Computed values

monoclinic HfO2(010) between TiN(001) electrodes, model's 10 Hf atoms bonded to six O in the monoclinic HfO2(010) in a stack / PBEsol on r2SCAN geometries (remark: atoms' shifts narrowly missed their lab check; one small model of the interface; the stack has a lower, rebuilt form; the shift's zero is unsure by a few tenths of an eV; the frozen core made Hf's shifts 21% too large in test molecules) / mean initial-state Hf 4f binding-energy shift (relative to the mean line 3 to 5.5 Å from the metal in the monoclinic HfO2(010)): 0.04 eV / lowest initial-state Hf 4f binding-energy shift (relative to the mean line 3 to 5.5 Å from the metal in the monoclinic HfO2(010)): -0.51 eV / highest initial-state Hf 4f binding-energy shift (relative to the mean line 3 to 5.5 Å from the metal in the monoclinic HfO2(010)): 0.53 eV
amorphous InGaZnO4, O atom (bonded to 3 In; 3.66 Å from the defect) at an O vacancy holding one H (charge +1; as H on metal; the missing O was bonded to 2 In and 1 Ga; nearest metals Ga at 1.9 Å, In at 2.1 Å, In at 2.7 Å, In at 3.5 Å and In at 3.6 Å) / LAK on r2SCAN geometries (remark: such values missed their lab check; a learned potential made the glass) / quadrupole coupling C_Q of ¹⁷O: 4.11 MHz